Computed values

According to a collision-limit estimate on PBE0-D3(BJ), the gas-phase reaction Bi(vinyl)3 → Bi(vinyl)2 + vinyl (remark: not checked against measurements) has a log10 of an upper bound on the high-pressure rate constant in s⁻¹ (200 °C) of -5.6, a log10 of an upper bound on the high-pressure rate constant in s⁻¹ (300 °C) of -1.2 and a log10 of an upper bound on the high-pressure rate constant in s⁻¹ (400 °C) of 1.8.

At the DFT (PBEsol) level, Ru_{Co} in hcp cobalt (P63/mmc) (remark: the same calculation in RPBE missed its lab check) shows a relaxation volume of 3.2 Å³, a slope of the formation energy with tensile biaxial strain in the (001) plane of -82 meV/% and a slope of the formation energy with tensile strain under uniaxial stress along [100] of -24 meV/%.

According to RPBE at r²SCAN's lattice, N_{C}–O_{i} in 4H-silicon carbide (4H polytype, charge -1, Cs symmetry, local vibrational mode: the 2nd highest of 2 found about its light atoms, mostly of atoms other than the defect's O and N, in a phonon gap) (remark: its lab check passed, but had no case like this; further local modes may be missing) has a harmonic wavenumber of 655 cm-1.

At the r²SCAN+rVV10 level, an unsupported 5-cation-layer (111) slab cleaved from ferroelectric o-HfO2 (Pca21) (polar axis c, with 2 × (O replaced by NH) on each face per 45 Å² cell) (remark: not checked against measurements) shows an effective coordination number in cation layer 1 (counted from the polarization's positive face) of 5.7, an effective coordination number in cation layer 2 (counted from the polarization's positive face) of 6.7, an effective coordination number in cation layer 3 (counted from the polarization's positive face) of 6.7, an effective coordination number in cation layer 4 (counted from the polarization's positive face) of 6.7 and an effective coordination number in cation layer 5 (counted from the polarization's positive face) of 5.8.

At the hybrid DFT (HSE06) level, As_{Bi} in rhombohedral bismuth telluride (R-3m) shows a distance from the As atom to its nearest neighbour, Te (charge 0) of 2.73 Å and a displacement of the As atom from the lattice site (charge 0) of 0.06 Å.

According to hybrid DFT (HSE06), Cr on W's site in free-standing monolayer 2H-WS2 (remark: a hybrid suits the metal reservoir poorly; not checked against measurements) has a formation energy when neutral (from bcc Cr and bcc W) of 1.64 eV.

At the DD-r²SCAN level, C_{As}–H_{i} in aluminum arsenide (in its lowest form at each charge) (remark: not checked against measurements) shows a lowest principal value of the elastic dipole (positive if it expands the crystal) (charge -2, Fermi level at the valence band top) of -12.4 eV, a middle principal value of the elastic dipole (positive if it expands the crystal) (charge -2, Fermi level at the valence band top) of -12.0 eV and a highest principal value of the elastic dipole (positive if it expands the crystal) (charge -2, Fermi level at the valence band top) of -11.0 eV.

At the RPBE + transition-state theory with r²SCAN vibrations level, Mo vacancy in Al8Mo3 (C2/m) (cell with β = 101°) (remark: the same calculation in r2SCAN missed its lab check on diffusion in compounds; a lower path may exist; uses lower magnetic states in which it wasn't relaxed) shows a log10 of the defect's own diffusion coefficient in cm²/s at 300 °C (along b) of -31.0.

According to DFT (r2SCAN), an In atom (bonded to 3 O and 1 H; to 4 O without the defect; 1.96 Å from the defect) at an O vacancy holding one H (charge -1; as H on metal; the missing O was bonded to 2 In and 1 Ga; nearest metals Ga at 1.9 Å, In at 2.0 Å, In at 3.1 Å, Zn at 3.1 Å and In at 3.8 Å) in low-density amorphous InGaZnO4 (4.75 g/cm³) (remark: not checked against measurements; a learned potential made the glass; it may ionize in a larger cell; metals trap two of the electrons, and in HSE06 such forms are almost never as stable as charge +1; without the cell's charged background, about 0.2 eV higher per unit of positive charge; with the core hole its sign may differ) has an initial-state In 1s binding-energy shift (relative to its element's mean in the defect-free film) of 0.49 eV and an initial-state In 1s binding-energy shift (relative to the same atom without the defect) of 0.57 eV.

At the B2GP-PLYP-D3(BJ)//ωB97X-D3(BJ) level, the gas-phase dissociation ZrPhCl3 → ZrPhCl2 + Cl (remark: not checked against measurements) shows a bond dissociation energy at 0 K of 5.14 eV.

At the CCSD(T)//ωB97X-D3(BJ) level, the gas-phase reaction MoOF4 + HCl → MoOClF3 + HF (remark: the same calculation in ωB97M-V missed its lab check on activation energies; part of the path wasn't followed, so the barrier may be higher; its basis overbinds saddles with such heavy atoms, so the barrier is probably too low) shows an activation enthalpy at 298 K (from separated reactants, singlet path) of 41.9 kJ/mol.

At the r²SCAN on HSE06 geometries level, Cl on C's site in C (Fd-3m) (charge -2, spin 1/2, about Cs symmetry, nucleus: C with 4 C at 1.53 to 1.55 Å, 2.34 Å from the atom with the most spin, mean of 2 alike) (remark: in a test radical the isotropic part was over 25% off the all-electron value) shows an isotropic ¹³C hyperfine coupling a of 39.6 MHz and an axial ¹³C hyperfine coupling b (A∥ = a + 2b) of 2.62 MHz.

At the PBEsol + defect scattering theory level, Cl_{i} in niobium (Im-3m) shows a residual resistivity in the dilute limit of 7.02 μΩ cm per at.%.

According to optB88-vdW//r²SCAN+rVV10, the reaction OH* + phenol → OPh* + H2O on amorphous SiO2 surface with an OH density of 4.1 nm⁻² (1.45 nm² cell) (remark: r2SCAN+rVV10 missed its lab check on barriers; one patch of a glass that a learned potential made; the adsorbed and transition states count from slightly different forms of the surface; the slab has a lower form) has an activation barrier (from the adsorbed state) of 1.52 eV.

At the r²SCAN+rVV10//rev-vdW-DF2 level, SiClF3/PtSi(011), Si-terminated, axes b < a < c (remark: the same calculation in rev-vdW-DF2 missed its lab check) shows an adsorption energy (negative if bound) of -0.32 eV and a formation energy (against HF(g), SiH4(g), HCl(g) and H2(g)) of -5.30 eV.

At the transition-state theory on rev-vdW-DF2//r²SCAN+rVV10 level, the reaction [C2H6N]* + Ru(C6H6)(chd) → [C2H6N]Ru(C6H6)* + chd (Ru(C6H6)(chd) = (benzene)(1,3-cyclohexadiene)ruthenium) at a full inhibitor layer of bis(dimethylamino)dimethylsilane (bound by SiMe2(NMe2)2 → SiC4H12N* + C2H6N*; 1.1 per nm²), less one molecule per cell, on clean TiN(100) surface (1.78 nm² cell, gas at 10 Pa) (remark: not checked against measurements; from a constrained structure, not a true saddle; its electronic state is in doubt; with estimated vibrations) shows a log10 of the rate constant of the reaction from the adsorbed state in s⁻¹ (250 °C) of -23.6.

At the r²SCAN+rVV10 level, Sn:HfO2 in the antipolar Pbca phase, 18.8 cation% Sn (stress-free, one quasi-random Hf26Sn6O64 cell) shows an effective coordination number of Sn of 6.8, a mean bond length of Sn of 2.129 Å, an effective coordination number of Hf of 6.9, a mean bond length of Hf of 2.134 Å, an effective coordination number of O of 3.5 and a mean bond length of O of 2.131 Å.

At the a collision-limit estimate on CCSD(T)//PBE0-D3(BJ) level, the gas-phase reaction IrCp(CO)(OH2) → IrCp(OH2) + CO (remark: not checked against measurements) shows a log10 of an upper bound on the high-pressure rate constant in s⁻¹ (200 °C) of -11.0, a log10 of an upper bound on the high-pressure rate constant in s⁻¹ (300 °C) of -5.8 and a log10 of an upper bound on the high-pressure rate constant in s⁻¹ (400 °C) of -2.1.

According to DFT (PBEsol), Co at the Σ5 (210)[001] symmetric tilt grain boundary in fcc Rh (substituting for Rh, 1.24 solute atoms per nm²) has a magnetic moment of the Co solute of 1.68 μB.

At the r²SCAN+rVV10 level, a wurtzite ZnO (11-20) slab model (space group P63mc, 11 cation layers, no substrate) (bare) (remark: not checked against measurements; the k-mesh can miss a band edge) shows an ionisation energy (mean of both faces) of 6.25 eV, an electron affinity (mean of both faces) of 4.84 eV and a calculated band gap (counting any surface states) of 1.4 eV.

According to HSE06 ΔSCF on r²SCAN geometries, an In atom (with a share of the trapped electrons; neighbours O at 2.10, 2.12, 2.15 and 2.28 Å; nearest metal In at 2.87 Å; 1.85 Å from the defect) at an O vacancy (charge 0; the missing O was bonded to 3 In; nearest metals In at 1.5 Å, In at 1.9 Å, In at 2.6 Å, In at 3.0 Å and In at 3.5 Å) in amorphous InGaZnO_x (In/Ga/Zn molar ratio 10/1/1) (remark: not checked against measurements; a learned potential made the glass) has a core-level In 3d binding-energy shift (relative to its element's mean in the defect-free film) of -0.10 eV.

At the r²SCAN+rVV10 level, AsH3 on Ru(0001) with one hcp-hollow O per four surface Ru atoms in a (2×2) arrangement (coverage 0.99 per nm², intact) (remark: at best metastable, as a reacted form is lower in r2SCAN+rVV10) shows a net Bader charge on the adsorbate of 0.23 e and a work function change on adsorption of -0.64 eV.

At the hybrid DFT (HSE06) level, Si on Ga's site next to a vacancy of As in zinc-blende GaAs (F-43m) (net spin 0 μB at charge +2 and 1 μB at charge +1, in a metastable form at charge +2) (remark: one charge is never the lowest (negative U); the pair isn't bound at some charges) shows a mass-weighted displacement ΔQ between the charge states (+2/+1) of 12.30 amu^½ Å and a largest displacement of an atom between the charge states (+2/+1) of 0.90 Å.

At the hybrid DFT (HSE06) level, an N atom (bonded to 3 Si at 1.72 to 1.80 Å; 0.4 Å into the amorphous SiO2 from the interface) in a stack of nitrided SiO2/Si(001) (remark: one small model of the interface) shows an intrinsic-atomic-orbital (IAO) charge of N (ground state) of -1.09 e.